Computed values

Formula & Case & Method & Remark & Result \\
\hline
low-density amorphous structure of InGaZnO4 at 5.53 grams per cubic centimetre & Ga atom (bonded to 4 O; to 5 O without the defect; 2.46 Å from the defect) at an O vacancy (charge +2; the missing O was bonded to 1 In, 2 Ga and 1 Zn; nearest metals In at 2.4 Å, Ga at 2.5 Å, Zn at 2.5 Å, Ga at 2.7 Å and Ga at 3.3 Å) & HSE06 on r2SCAN geometries & such values missed their lab check; a learned potential made the glass & quadrupole coupling C_Q of ⁷¹Ga 9.9 MHz \\
amorphous mixed oxide of indium, gallium and zinc in the atomic proportions 1:3:2 & Ga atom (bonded to 4 O at 1.86 to 1.90 Å), defect-free, melt-quenched sample 3 & r2SCAN meta-GGA & such values missed their lab check; a learned potential made the glass & quadrupole coupling C_Q of ⁷¹Ga 28.1 MHz; field-gradient asymmetry η 0.58 \\
amorphous mixed oxide of indium, gallium and zinc in the atomic proportions 1:4:1 & Ga atom (bonded to 4 O; 2.88 Å from the defect) at an O vacancy (charge +2; the missing O was bonded to 3 Ga; nearest metals Ga at 2.0 Å, Ga at 2.1 Å, Ga at 2.2 Å, Ga at 2.9 Å and Ga at 3.5 Å) & r2SCAN meta-GGA & such values missed their lab check; a learned potential made the glass; includes a lasting rearrangement of the glass; the sign means little, as η is near 1 & quadrupole coupling C_Q of ⁷¹Ga 12.9 MHz; field-gradient asymmetry η 1 \\
amorphous mixed oxide of indium, gallium and zinc in the atomic proportions 4:2:3 & Ga atom (bonded to 4 O at 1.79 to 1.94 Å), defect-free, melt-quenched sample 5 & r2SCAN with semicore states & such values missed their lab check; a learned potential made the glass & quadrupole coupling C_Q of ⁷¹Ga -25.9 MHz \\
Ga-Zn-O in the amorphous phase (Ga:Zn at. ratio 2:1) & Ga atom (bonded to 4 O at 1.83 to 1.88 Å), defect-free, melt-quenched sample 2 & HSE06 on r2SCAN geometries & such values missed their lab check; a learned potential made the glass & quadrupole coupling C_Q of ⁷¹Ga -8.5 MHz \\
amorphous In-Ga-Zn oxide (In:Ga:Zn = 2:1:2) & Ga atom (bonded to 4 O; 3.80 Å from the defect) at an O vacancy (charge 0; the missing O was bonded to 2 In, 1 Ga and 1 Zn; nearest metals Zn at 1.5 Å, In at 1.9 Å, Ga at 2.5 Å, In at 2.6 Å and Zn at 3.1 Å) & r2SCAN meta-GGA & such values missed their lab check; a learned potential made the glass & quadrupole coupling C_Q of ⁷¹Ga -15.1 MHz; field-gradient asymmetry η 0.88 \\
amorphous mixed oxide of indium, gallium and zinc in the atomic proportions 2:2:1 & Ga atom (bonded to 5 O at 1.86 to 2.13 Å) (the higher in coupling of 2 such), defect-free, melt-quenched sample 5 & LAK on r2SCAN geometries & such values missed their lab check; a learned potential made the glass & quadrupole coupling C_Q of ⁷¹Ga 12.3 MHz \\
amorphous-phase Ga2O3 & Ga atom (bonded to 4 O at 1.77 to 2.00 Å), defect-free, melt-quenched sample 4 & LAK on r2SCAN geometries & such values missed their lab check; a learned potential made the glass & quadrupole coupling C_Q of ⁷¹Ga -33.1 MHz \\
Ga-Zn-O in the amorphous phase (Ga:Zn at. ratio 5:1) & Ga atom (bonded to 5 O and 1 H; to 4 O without the defect; 1.70 Å from the defect) at an O vacancy holding one H (charge -1; as H on metal; the missing O was bonded to 3 Ga; nearest metals Ga at 1.3 Å, Ga at 2.0 Å, Ga at 2.4 Å, Ga at 3.0 Å and Ga at 3.5 Å) & r2SCAN meta-GGA & such values missed their lab check; a learned potential made the glass; metals trap two of the electrons, and in HSE06 such forms are almost never as stable as charge +1 & quadrupole coupling C_Q of ⁷¹Ga -22.4 MHz; field-gradient asymmetry η 0.41 \\
amorphous In-Ga oxide (In:Ga = 1:5) & Ga atom (bonded to 5 O; 2.83 Å from the defect) at interstitial H (charge -1; as a hydroxyl; nearest metals Ga at 2.6 Å, Ga at 2.6 Å, Ga at 2.7 Å, Ga at 2.8 Å and Ga at 2.8 Å) & HSE06 on r2SCAN geometries & such values missed their lab check; a learned potential made the glass; metals trap two of the electrons, and in HSE06 such forms are almost never as stable as charge +1; includes a lasting rearrangement of the glass & quadrupole coupling C_Q of ⁷¹Ga 10.1 MHz \\
amorphous In-Ga-Zn oxide (In:Ga:Zn = 1:1:4) & Ga atom (bonded to 4 O; 3.44 Å from the defect) at an O vacancy (charge +2; the missing O was bonded to 1 In and 3 Zn; nearest metals Zn at 2.0 Å, Zn at 2.3 Å, In at 2.4 Å, Zn at 2.6 Å and Zn at 3.3 Å) & LAK on r2SCAN geometries & such values missed their lab check; a learned potential made the glass & quadrupole coupling C_Q of ⁷¹Ga -12.8 MHz \\
amorphous mixed oxide of indium, gallium and zinc in the atomic proportions 1:2:1 & Ga atom (bonded to 4 O; to 5 O without the defect; 3.68 Å from the defect) at interstitial H (charge -1; as a hydroxyl; nearest metals Ga at 2.3 Å, Zn at 2.3 Å, In at 2.6 Å, Ga at 2.8 Å and Ga at 3.0 Å) & LAK on r2SCAN geometries & such values missed their lab check; a learned potential made the glass; it may ionize in a larger cell; metals trap two of the electrons, and in HSE06 such forms are almost never as stable as charge +1 & quadrupole coupling C_Q of ⁷¹Ga 15.8 MHz \\
amorphous In-Ga oxide (In:Ga = 1:1) & Ga atom (bonded to 4 O at 1.84 to 1.89 Å) (the higher in coupling of 2 such), defect-free, quenched sample 4 & LAK on r2SCAN geometries & such values missed their lab check; a learned potential made the glass & quadrupole coupling C_Q of ⁷¹Ga 14.3 MHz \\
In-Ga-O in the amorphous phase (In:Ga at. ratio 1:2) & Ga atom (bonded to 4 O; 3.00 Å from the defect) at interstitial H (charge -1; as a hydroxyl; nearest metals In at 2.6 Å, In at 2.8 Å, Ga at 2.9 Å, Ga at 3.0 Å and Ga at 3.4 Å) & r2SCAN meta-GGA & such values missed their lab check; a learned potential made the glass; metals trap two of the electrons, and in HSE06 such forms are almost never as stable as charge +1 & quadrupole coupling C_Q of ⁷¹Ga 20.8 MHz; field-gradient asymmetry η 0.71 \\
amorphous mixed oxide of indium, gallium and zinc in the atomic proportions 3:2:1 & Ga atom (bonded to 5 O; 3.25 Å from the defect) at an O vacancy holding two H (charge +2; as one H on metal and a hydroxyl; the missing O was bonded to 2 In, 1 Ga and 1 Zn; nearest metals Ga at 1.9 Å, Zn at 2.4 Å, In at 2.7 Å, In at 3.0 Å and In at 3.7 Å) & HSE06 on r2SCAN geometries & such values missed their lab check; a learned potential made the glass & quadrupole coupling C_Q of ⁷¹Ga 4.6 MHz \\
amorphous mixed oxide of indium, gallium and zinc in the atomic proportions 1:1:2 & Ga atom (bonded to 5 O at 1.84 to 2.14 Å), defect-free, melt-quenched sample 3 & r2SCAN meta-GGA & such values missed their lab check; a learned potential made the glass & quadrupole coupling C_Q of ⁷¹Ga -16.0 MHz; field-gradient asymmetry η 0.72 \\
amorphous mixed oxide of indium, gallium and zinc in the atomic proportions 2:3:1 & Ga atom (bonded to 5 O; 3.37 Å from the defect) at an O vacancy holding one H (charge -1; as H on metal; the missing O was bonded to 2 In and 1 Ga; nearest metals Ga at 1.8 Å, In at 2.2 Å, In at 2.2 Å, Ga at 3.4 Å and In at 3.5 Å) & LAK on r2SCAN geometries & such values missed their lab check; a learned potential made the glass; it may ionize in a larger cell; metals trap two of the electrons, and in HSE06 such forms are almost never as stable as charge +1; includes a lasting rearrangement of the glass & quadrupole coupling C_Q of ⁷¹Ga 9.2 MHz \\
In-Ga-O in the amorphous phase (In:Ga at. ratio 3:1) & Ga atom (bonded to 4 O; 2.95 Å from the defect) at interstitial H (charge +1; as a hydroxyl; nearest metals Ga at 2.5 Å, In at 2.7 Å, Ga at 2.9 Å, Ga at 3.2 Å and In at 3.2 Å) & r2SCAN meta-GGA & such values missed their lab check; a learned potential made the glass & quadrupole coupling C_Q of ⁷¹Ga 20.1 MHz; field-gradient asymmetry η 0.39 \\
amorphous In-Ga-Zn oxide (In:Ga:Zn = 1:3:6) & Ga atom (bonded to 4 O; 2.98 Å from the defect) at an O vacancy holding two H (charge +2; as one H on metal and a hydroxyl; the missing O was bonded to 1 Ga and 3 Zn; nearest metals Ga at 1.8 Å, Zn at 2.1 Å, Zn at 2.3 Å, Zn at 2.8 Å and Zn at 3.3 Å) & LAK on r2SCAN geometries & such values missed their lab check; a learned potential made the glass; the structure isn't a minimum in HSE06 & quadrupole coupling C_Q of ⁷¹Ga 11.4 MHz \\